First-principles data

At the hybrid DFT (HSE06) level, V3CN2 [Ima2] (cell parameters taken from Ta3CN2) shows a density of states N(E) averaged over approximately EF ± 0.4 eV of 0.216 states/eV per atom.